DFT results

Q: What does DFT-r2SCAN give for cubic Mg3Rh2Si (Fd-3m)?
A: The elastic modulus c11 is 192 GPa, the elastic modulus c12 is 74.2 GPa and the elastic modulus c44 is 57.8 GPa.

Q: What does DFT-r2SCAN give for tetragonal V2Pt9In (P4/mmm)?
A: The elastic modulus c11 is 343 GPa, the elastic modulus c12 is 194 GPa, the elastic modulus c13 is 189 GPa, the elastic modulus c33 is 334 GPa, the elastic modulus c44 is 102 GPa and the elastic modulus c66 is 122 GPa.

Task: estimate the DFT-r2SCAN result for BaHo2O4 (Pnma).
Answer: elastic modulus c44 65.7 GPa, elastic modulus c55 64.4 GPa and elastic modulus c66 59.8 GPa

Q: What does r²SCAN+U+rVV10 give for triclinic MnSeO4·5H2O (P-1)?
A: The elastic modulus c44 is 12.3 GPa, the elastic modulus c55 is 18.6 GPa, the elastic modulus c66 is 17.3 GPa, the elastic modulus c14 is -0.7 GPa, the elastic modulus c15 is -1.1 GPa and the elastic modulus c16 is 1.3 GPa.

Q: What does DFT-r2SCAN give for hexagonal Sc5Te3 (P63/mcm)?
A: The elastic modulus c11 is 126 GPa, the elastic modulus c12 is 68.3 GPa, the elastic modulus c13 is 32.7 GPa, the elastic modulus c33 is 150 GPa and the elastic modulus c44 is 22.6 GPa.

Task: estimate the r²SCAN+U result for GeVO(PO4) (P-1).
Answer: elastic modulus c24 15.8 GPa, elastic modulus c25 1.8 GPa, elastic modulus c26 -13.8 GPa, elastic modulus c34 22.0 GPa, elastic modulus c35 1.4 GPa and elastic modulus c36 9.3 GPa

Q: What does r²SCAN+rVV10 give for triclinic C16H16N2O4 (P-1)?
A: The elastic modulus c45 is -2.3 GPa, the elastic modulus c46 is -1.6 GPa and the elastic modulus c56 is -0.5 GPa.

Task: estimate the r²SCAN+U result for Sr3CuMnO6 (C2/c).
Answer: elastic modulus c11 186 GPa, elastic modulus c12 69.3 GPa, elastic modulus c13 79.7 GPa, elastic modulus c22 189 GPa, elastic modulus c23 61.9 GPa and elastic modulus c33 210 GPa

Q: What does DFT-r2SCAN give for tetragonal ZrFePt6 (P4/mmm)?
A: The elastic modulus c11 is 334 GPa, the elastic modulus c12 is 197 GPa, the elastic modulus c13 is 198 GPa, the elastic modulus c33 is 336 GPa, the elastic modulus c44 is 125 GPa and the elastic modulus c66 is 118 GPa.

Q: What does DFT-r2SCAN give for cubic Sr2Ca6Rh (Fm-3m)?
A: The elastic modulus c11 is 23.6 GPa, the elastic modulus c12 is 13.6 GPa and the elastic modulus c44 is 13.0 GPa.

Task: estimate the DFT-r2SCAN result for monoclinic Ti8Se3 (C2/m).
Answer: elastic modulus c44 87.8 GPa, elastic modulus c55 71.2 GPa, elastic modulus c66 79.3 GPa, elastic modulus c15 0.8 GPa, elastic modulus c25 -4.5 GPa and elastic modulus c35 6.8 GPa

Q: What does r²SCAN+rVV10 give for BaZnMnSe3 (Cmcm)?
A: The elastic modulus c44 is 12.6 GPa, the elastic modulus c55 is 27.3 GPa and the elastic modulus c66 is 33.5 GPa.

Task: estimate the r²SCAN+rVV10 result for monoclinic IrSbSe4 (C2/m).
Answer: elastic modulus c44 52.4 GPa, elastic modulus c55 32.2 GPa, elastic modulus c66 18.2 GPa, elastic modulus c15 -19.4 GPa, elastic modulus c25 -4.3 GPa and elastic modulus c35 -38.3 GPa

Q: What does DFT-r2SCAN give for tetragonal LaZn2PN4 (I-42m)?
A: The elastic modulus c11 is 315 GPa, the elastic modulus c12 is 122 GPa, the elastic modulus c13 is 134 GPa, the elastic modulus c33 is 164 GPa, the elastic modulus c44 is 104 GPa and the elastic modulus c66 is 94.1 GPa.

Task: estimate the DFT-r2SCAN result for tetragonal SrMgIr2Si (P4/nmm).
Answer: elastic modulus c11 199 GPa, elastic modulus c12 78.5 GPa, elastic modulus c13 84.7 GPa, elastic modulus c33 187 GPa, elastic modulus c44 58.6 GPa and elastic modulus c66 84.9 GPa

Task: estimate the r²SCAN+rVV10 result for monoclinic Cu2HgSnTe3S (Cm).
Answer: elastic modulus c46 -0.6 GPa

Task: estimate the DFT-r2SCAN result for hexagonal AlRhO3 (P63/mmc).
Answer: elastic modulus c11 402 GPa, elastic modulus c12 219 GPa, elastic modulus c13 135 GPa, elastic modulus c33 407 GPa and elastic modulus c44 131 GPa

Q: What does DFT-r2SCAN give for tetragonal PdCu4Au5 (P4/mmm)?
A: The elastic modulus c11 is 177 GPa, the elastic modulus c12 is 146 GPa, the elastic modulus c13 is 156 GPa, the elastic modulus c33 is 167 GPa, the elastic modulus c44 is 73.8 GPa and the elastic modulus c66 is 50.3 GPa.

Task: estimate the DFT-r2SCAN result for Ca3Mn2N4 (C2/m).
Answer: elastic modulus c11 174 GPa, elastic modulus c12 61.3 GPa, elastic modulus c13 62.0 GPa, elastic modulus c22 150 GPa, elastic modulus c23 34.3 GPa and elastic modulus c33 232 GPa

Task: estimate the DFT-r2SCAN result for TmCoSi (Pnma).
Answer: elastic modulus c44 93.3 GPa, elastic modulus c55 67.8 GPa and elastic modulus c66 85.3 GPa

Task: estimate the DFT-r2SCAN result for tetragonal Sc3PdAg2 (P4/mmm).
Answer: elastic modulus c11 131 GPa, elastic modulus c12 85.2 GPa, elastic modulus c13 80.9 GPa, elastic modulus c33 128 GPa, elastic modulus c44 41.4 GPa and elastic modulus c66 41.5 GPa

Task: estimate the DFT-r2SCAN result for YScCu10 (Pmmm).
Answer: elastic modulus c44 47.1 GPa, elastic modulus c55 49.4 GPa and elastic modulus c66 50.5 GPa

Q: What does DFT-r2SCAN give for rhombohedral Sc8ZrN6 (R-3)?
A: The elastic modulus c11 is 315 GPa, the elastic modulus c12 is 77.5 GPa, the elastic modulus c13 is 47.3 GPa, the elastic modulus c33 is 241 GPa, the elastic modulus c44 is 43.7 GPa and the elastic modulus c14 is -0.2 GPa.

Q: What does DFT-r2SCAN give for orthorhombic Ca2Ir2Pt (Immm)?
A: The elastic modulus c11 is 249 GPa, the elastic modulus c12 is 133 GPa, the elastic modulus c13 is 34.7 GPa, the elastic modulus c22 is 314 GPa, the elastic modulus c23 is 58.2 GPa and the elastic modulus c33 is 152 GPa.